With r2SCAN with half a core hole, we obtain for a hydroxyl's O at interstitial H (charge +1) in a-InGaZnO (In:Ga:Zn = 1:4:1) (remark: such values missed their lab check; a learned potential made the glass; some sites include a lasting rearrangement of the glass) a scatter (1σ) of the shift of the centroid of the O K-edge absorption (over 32 sites) of 0.30 eV, a shift of the centroid of the O K-edge absorption (relative to the same atom without the defect, mean over the 7 sites where it's bonded to 2 Ga) of 1.10 eV, a shift of the centroid of the O K-edge absorption (relative to the same atom without the defect, mean over the 6 sites where it's bonded to 1 Ga and 1 Zn) of 1.44 eV, a shift of the centroid of the O K-edge absorption (relative to the same atom without the defect, mean over the 6 sites where it's bonded to 1 In and 1 Ga) of 1.48 eV, a shift of the centroid of the O K-edge absorption (relative to the same atom without the defect, mean over the 3 sites where it's bonded to 1 In and 2 Ga) of 1.33 eV and a shift of the centroid of the O K-edge absorption (relative to the same atom without the defect, mean over the 4 sites where it's bonded to 1 In, 1 Ga and 1 Zn) of 1.36 eV.

Calculations on a hydroxyl's O at interstitial H (charge +1) in indium gallium oxide (amorphous, 2 In per 1 Ga) with LAK with a full core hole on r2SCAN geometries (remark: such values missed their lab check; a learned potential made the glass; some sites include a lasting rearrangement of the glass) yield a scatter (1σ) of the shift of the centroid of the O K-edge absorption (over 33 sites) of 0.27 eV, a shift of the centroid of the O K-edge absorption (relative to the same atom without the defect, mean over the 7 sites where it's bonded to 2 In) of 0.74 eV, a shift of the centroid of the O K-edge absorption (relative to the same atom without the defect, mean over the 4 sites where it's bonded to 2 In and 1 Ga) of 0.77 eV, a shift of the centroid of the O K-edge absorption (relative to the same atom without the defect, mean over the 11 sites where it's bonded to 3 In) of 0.98 eV, a shift of the centroid of the O K-edge absorption (relative to the same atom without the defect, mean over the 3 sites where it's bonded to 1 In and 1 Ga) of 0.97 eV and a shift of the centroid of the O K-edge absorption (relative to the same atom without the defect, mean over the 7 sites where it's bonded to 1 In and 2 Ga) of 1.03 eV.

With LAK with a full core hole on r2SCAN geometries, we obtain for the O atom (of those within 4 Å) whose 1s level changes most at an O vacancy (charge +2) in a-InGaZnO (In:Ga:Zn = 3:1:1) (remark: such values missed their lab check; a learned potential made the glass; some sites aren't minima in HSE06; some sites include a lasting rearrangement of the glass) a scatter (1σ) of the shift of the centroid of the O K-edge absorption (over 34 sites) of 0.15 eV, a shift of the centroid of the O K-edge absorption (relative to the same atom without the defect, mean over the 5 sites where it's bonded to 2 In, 1 Ga and 1 Zn) of -0.19 eV, a shift of the centroid of the O K-edge absorption (relative to the same atom without the defect, mean over the 4 sites where it's bonded to 3 In) of -0.18 eV, a shift of the centroid of the O K-edge absorption (relative to the same atom without the defect, mean over the 4 sites where it's bonded to 4 In) of -0.19 eV and a shift of the centroid of the O K-edge absorption (relative to the same atom without the defect, mean over the 5 sites where it's bonded to 1 In, 1 Ga and 1 Zn) of -0.08 eV.